We ran HSE06//r2SCAN+rVV10 on initially clean monoclinic HfO2(-111) with 6.9 O per nm² each replaced by 2 Cl (1.31 nm² surface cell) (remark: a rebuilt layer, which a real surface needn't reach) and found that its HOMO level of the slab's upper half relative to vacuum is -8.91 eV and its vacuum-referenced CBM projected on the upper half of the slab is -4.32 eV.

We ran r2SCAN meta-GGA on an O atom (bonded to 2 In and 2 Zn at 1.99 to 2.28 Å) in amorphous oxide with a metal composition of In:Ga:Zn = 1:3:6 (no defects, quench #2) (remark: such values missed their lab check; a learned potential made the glass) and found that its oxygen-17 quadrupolar coupling C_Q is 1.61 MHz and its EFG tensor asymmetry is 0.45.

When EtCOOH adsorbed on bare anatase TiO2(101) (coverage 0.86 × 10¹⁴ cm⁻², molecular state) is calculated with r2SCAN+rVV10, the net Bader charge of the adsorbate is 0.04 e and the vacuum energy level shift on adsorption is -0.68 eV.

We ran HSE06 + Boltzmann transport with a constant relaxation time on LiHg3 [No. 194] (geometry optimized at the r²SCAN level) (remark: the same calculation in r2SCAN missed its lab check on Hall coefficients for a constant mean free path) and found that its low-field Hall coefficient R_0 for H ∥ a at T = 295 K is -1.18 ×10⁻¹⁰ m³/C, its low-field ordinary Hall coefficient R_H at 295 K for B ∥ c is -1.04 ×10⁻¹⁰ m³/C and its ordinary R_H at 295 K (low-field limit, directional average, negative if electron-like) is -1.13 ×10⁻¹⁰ m³/C.

When an In atom (bonded to 5 O; to 6 O without the defect; 2.63 Å from the defect) at an O vacancy (charge +2; the missing O was bonded to 3 In; nearest metals In at 2.3 Å, In at 2.6 Å, In at 2.6 Å, Zn at 2.9 Å and In at 2.9 Å) in amorphous oxide with a metal composition of In:Ga:Zn = 5:1:3 is calculated with HSE06 on r2SCAN geometries (remark: such values missed their lab check, which had only other elements; a learned potential made the glass), the indium-115 quadrupolar coupling C_Q is 82 MHz.

We ran B3LYP-D4/C-PCM with no outer waters on [In(C6H5O2)(H2O)5]²⁺ in aqueous solution (octahedral, singlet, ligand bound by 1 phenolic O, protonated at phenolic O; ligand, in any protonation state: catecholate) and found that its bond length r(O-H) at the H bearing the most positive charge is 0.974 Å, its zero-point energy (ZPE) is 585.9 kJ/mol and its In coordination number is 6.

When the reaction Ti(NMe2)4 → Ti(NMe2)3* + NMe2* (dissociative adsorption) on bare Mo(110) surface (1.12 nm² surface cell) is calculated with r2SCAN+rVV10 (remark: this method missed its lab check on barriers), the activation barrier relative to the adsorbed state is 0.49 eV, the transition-state energy relative to the separated reactants is -3.04 eV, the reverse activation energy is 0.10 eV and the overall kinetic barrier (largest cumulative energy climb between any state and a later one) is 0.49 eV.

We ran RPBE at r2SCAN's lattice on C on Si's site next to interstitial H in β-Si3N4 [P63/m] (charge +1, C1 symmetry, local vibrational mode: the 2nd highest of 5, mainly a stretch of N-C) and found that its wave number within the harmonic approximation is 1289 1/cm.

When the Nb + In system (two neutral atoms in free space) (collision: head-on, energy: CM frame, electronic state: lowest found) is calculated with scalar-relativistic MP2 (remark: not checked against measurements), the r_min(E = 1 eV) is 2.100 Å, the r_min(E = 30 eV) is 1.502 Å, the r_min(E = 100 eV) is 1.197 Å, the r_min(E = 300 eV) is 0.936 Å, the r_min(E = 1000 eV) is 0.698 Å and the r_min(E = 3000 eV) is 0.4945 Å.

We ran HSE06 on r2SCAN geometries on an O atom (bonded to 1 In and 2 Ga; 3.54 Å from the defect) at interstitial H (charge -1; as a hydroxyl; nearest metals Ga at 2.4 Å, In at 2.4 Å, Zn at 2.5 Å, Zn at 2.7 Å and In at 3.1 Å) in amorphous In-Ga-Zn oxide (In:Ga:Zn = 2:2:1) (remark: such values missed their lab check; a learned potential made the glass; metals trap two of the electrons, and in HSE06 such forms are almost never as stable as charge +1; includes a lasting rearrangement of the glass) and found that its oxygen-17 quadrupolar coupling C_Q is 5.67 MHz.

We ran r2SCAN-D4//ωB97X-D3(BJ) on the gas-phase dissociative ionization e⁻ + MoOF → MoF + O⁺ + 2 e⁻ (remark: not checked against measurements) and found that its thermochemical onset at 0 K is 20.20 eV.

When an In atom (neighbours O at 2.04, 2.13, 2.14 and 2.15 Å; nearest metal Ga at 2.90 Å; 1.95 Å from the defect) at an O vacancy (charge +1; the missing O was bonded to 1 In, 1 Ga and 1 Zn; nearest metals Ga at 1.7 Å, In at 2.0 Å, Zn at 2.3 Å, In at 3.2 Å and Zn at 3.4 Å) in amorphous oxide with a metal composition of In:Ga:Zn = 4:2:3 is calculated with HSE06 on r2SCAN geometries (remark: not checked against measurements; a learned potential made the glass; this method's Ga and In couplings were 30 to 70% too small in two measured radicals; the isotropic part lacks core polarization; this form is never the stable one in HSE06), the isotropic part of the ¹¹⁵In hyperfine tensor is 762 MHz, the principal ¹¹⁵In hyperfine coupling constant of least magnitude is 709 MHz, the A_mid(¹¹⁵In) (hyperfine principal value of intermediate magnitude) is 710 MHz and the principal value of A(¹¹⁵In) with the largest magnitude is 868 MHz.

When a vacancy of Ga in β-Ga2O3 [C2/m] (charge +2, spin 3/2, on the Ga site with 4 O at a mean 1.84 Å, about C1 symmetry, nucleus: O with 1 O at 1.31 Å and 2 Ga at 2.01 to 2.22 Å, 5.48 Å from the atom with the most spin) is calculated with DD-PBE0 on HSE06 geometries (remark: a lower, rearranged state exists; the state is in doubt; the ground state is unsure), the ¹⁷O hyperfine coupling (A_xx + A_yy + A_zz)/3 is -12.5 MHz, the anisotropic part b of the ¹⁷O hyperfine interaction (A∥ = a_iso + 2b) is -20.9 MHz, the nuclear quadrupole coupling constant of ¹⁷O is -13.7 MHz and the net spin within the atom's Voronoi cell is 0.344 electrons.

When aqueous-phase [Ag(C3H2O4)(H2O)2]− (roughly seesaw, singlet, ligand bound by 2 carboxyl O; ligand, in any protonation state: malonate) is calculated with B3LYP-D4/C-PCM with no outer waters, the bond length r(O-H) at the H bearing the most positive charge is 0.971 Å, the zero-point energy (ZPE) is 263.9 kJ/mol and the Ag coordination number is 4.

We ran binary-encounter-Bethe (BEB) theory on Hartree-Fock orbitals with an ωB97M-V threshold on gaseous AlH(SMe) (name: hydrido(methanethiolato)aluminium) (remark: not checked against measurements) and found that its total cross section for ionization by electron impact at 50 eV is 10.6 Å², its total cross section for ionization by electron impact at 70 eV is 10.6 Å², its total cross section for ionization by electron impact at 100 eV is 9.79 Å², its total cross section for ionization by electron impact at 200 eV is 7.23 Å², its total cross section for ionization by electron impact at 500 eV is 4.02 Å² and its total cross section for ionization by electron impact at 1000 eV is 2.38 Å².

When the gas-phase dissociative ionization e⁻ + SO2F2 → SOF2⁺ + O + 2 e⁻ is calculated with B2GP-PLYP-D3(BJ)//ωB97X-D3(BJ) (remark: not checked against measurements), the thermochemical onset at 0 K is 16.28 eV.

We ran r2SCAN ΔSCF on As replacing N neighboring interstitial F (As_N–F_i) in wurtzite GaN (charge -1, atom: As with 4 Ga at 2.24 to 2.26 Å, part of the defect) (remark: such values missed their lab check) and found that its As 3d core-level binding energy shift relative to substitutional As on the Ga site in charge state +2 is -5.39 eV, its As 3d initial-state CLS vs. As_Ga (q = +2) is -5.45 eV and its final-state component of the As 3d CLS (vs. As_Ga with q = +2) is 0.06 eV.

When F⁻ attack on the germanium model cluster GeH(GeH3)F-GeH3 with Ge–Ge bond rupture in aqueous solution (3 extra explicit H2O, [etchant] = 1 M, associative pathway) is calculated with r2SCAN-D4/SMD//B3LYP-D4 (remark: this method missed its lab check; a structure keeps a stray imaginary mode), the Gibbs free energy of the second intermediate (bond cleaved, new group on the central atom) relative to the separated reactants at 25 °C is 115.8 kJ/mol.

We ran r2SCAN meta-GGA on Si-doped monoclinic ZrO2 (P21/c) with 12.5% of the cations substituted and the dopants clustered on neighboring sites (Zr28Si4O64 supercell, cell shape and volume relaxed to zero stress) (remark: not checked against measurements; the monoclinic phase is strongly distorted) and found that its smallest of the three pseudocubic lattice parameters is 5.106 Å, its intermediate pseudo-cubic cell parameter is 5.116 Å and its pseudocubic long-axis length is 5.387 Å.

When the gas-phase reaction HF + cyclo[CH2SiH2CH2SiH2] → CH3SiH2CH2SiH2F (second reactant: a molecular model of a carbosilane ring of two Si; surface modeled: a low-k organosilicate) is calculated with PBE0-D3(BJ)//ωB97X-D3(BJ) (remark: not checked against measurements), the H(products) − H(reactants) at 298 K is -206.8 kJ/mol.

When the reaction Ru(acac)2(CO)* → Ru(acac)2* + CO* on Ru(10-11) (acac: acetylacetonate) is calculated with harmonic transition-state theory on optB88-vdW//rev-vdW-DF2 (remark: the same calculation in rev-vdW-DF2 missed its lab check on barriers; an earlier saddle may be higher; no saddle was found on the path), the lg(k_fwd/s⁻¹) at 200 °C is 12.5, the lg(k_fwd/s⁻¹) at 300 °C is 12.8, the lg(k_fwd/s⁻¹) at 400 °C is 13.1 and the log10(k_rev/s⁻¹) at 300 °C, per site at unit coverages is 13.0.

We ran HSE06 hybrid DFT on an O vacancy (charge +1; the missing O was bonded to 2 Ga and 1 Zn; nearest metals Ga at 1.9 Å, Ga at 1.9 Å, Ga at 3.5 Å, Ga at 3.6 Å and Zn at 3.6 Å) in amorphous Ga-Zn-O with Ga:Zn = 1:1 (remark: not checked against measurements; a learned potential made the glass; the structure isn't a minimum in HSE06) and found that its excess energy over the mean of the next higher and next lower charge states (positive means never the ground state) is 0.97 eV.

When the band of the O-H stretch of OH bonded to Si (3 modes per cell) at the reacting site before the step O-H* + SiPh(OMe)3 → O-SiPh(OMe)2* + MeOH on SiO2(101) (α-cristobalite, 4.9 single silanols/nm²) (cell area 1.6 nm²) is calculated with DFT (PBEsol) (remark: not checked against measurements; rough, from few k-points), the IR intensity per cell summed over both in-plane directions is 1200 km/mol.

When gaseous Sr(OH)2 (name: dihydroxostrontium) is calculated with r2SCAN-D4//ωB97X-D3(BJ) (remark: not checked against measurements), the vertical ionisation energy (VIE) is 8.48 eV, the adiabatic IP is 8.01 eV, the EA (vertical) is 0.33 eV, the EA_adiab is 0.45 eV and the anion VDE is 0.52 eV.

When one Xe atom in FSG dielectric (SiOF) with [F] = 7 at.% (Si36F8O68) (passing through the bottleneck of one cell (ring of 10 Si and 10 O), centred 1.17 Å from the nearest atom of the undeformed glass, tightest contact Xe to F at 2.80 Å) is calculated with r2SCAN on r2SCAN+rVV10 geometries (remark: not checked against measurements; the glass is a bond-switching model), the permeation barrier (highest point on the lowest-barrier path through the glass, relative to the free gas) is 2.22 eV and the activation energy for diffusion, from the most stable site to the top of the easiest path through the glass is 2.15 eV.

We ran r2SCAN with HSE06 band edges on Sc replacing Al (Sc_Al) in sapphire (Al2O3) (under the most favourable growth conditions for the dopant, Δμ_Sc = -1.53 eV and Δμ_Al = -0.14 eV relative to the elemental phases) (remark: not checked against measurements) and found that its charge-state 0 formation energy (E_F at the VB maximum) is 1.05 eV, its charge-state -1 formation energy (E_F at the VB maximum) is 8.83 eV, its charge-state -2 formation energy (E_F at the VB maximum) is 17.20 eV, its charge-state -3 formation energy (E_F at the VB maximum) is 26.05 eV and its defect formation energy E^f for a mid-gap Fermi level is 1.05 eV.

When As on Si's site next to N on C's site in 4H-SiC [P63mc] (4H polytype, charge 0, Cs symmetry) is calculated with PBEsol at r2SCAN's lattice, the mean N–Si distance (defect N to 3 Si neighbours) is 1.763 Å.

When the reaction Si (adatom) + Ga (top layer) → Si (top layer) + Ga (adatom) (an adatom's exchange into the top layer) on bare GaN(10-10) surface (1.32 nm² surface cell) is calculated with r2SCAN+rVV10, the Bader partial charge of the reacting silicon atom at the transition state is 1.31 e and the Bader partial charge of the reacting gallium atom at the transition state is 0.80 e.

When the gas-phase dissociative ionization e⁻ + Ru(acac)3 → Ru(acac)2⁺ + acac + 2 e⁻ (acac: acetylacetonato) is calculated with PBE0-D3(BJ)//ωB97X-D3(BJ) (remark: not checked against measurements; an electronic state is unsure), the thermochemical onset at 0 K is 9.39 eV.

We ran r2SCAN meta-GGA on tetragonal ZrO2:In,Nb (P42/nmc, 6.25% In and 6.25% Nb relative to all cations) (zero stress, one Zr28In2Nb2O64 special quasirandom structure (SQS)) (remark: the same calculation in r2SCAN+rVV10 missed its lab check) and found that its average low-frequency dielectric constant at constant strain is 70.3, its lowest principal static dielectric constant at constant strain is 18.0, its intermediate principal component of the static permittivity tensor (clamped) is 92.7 and its largest eigenvalue of the static dielectric tensor at fixed strain is 100.2.

We ran r2SCAN meta-GGA on CaCo2Si2 [No. 139] (geometry optimized at the r²SCAN level) and found that its average carrier speed at the Fermi level is 5.65 ×10⁵ m/s.

When the rocksalt-TiN(001)/fcc-Rh(111) interface (bottom-to-top order, 11:16 surface-cell match, maximum strain 1.2%, 4° twist between close-packed rows of successive crystals) is calculated with r2SCAN meta-GGA (remark: an idealized interface), the net Bader charge per unit area of the lower TiN is 2.5 e/nm² and the Bader charge transfer per unit area, top Rh (positive when this Rh donates electrons) is -2.5 e/nm².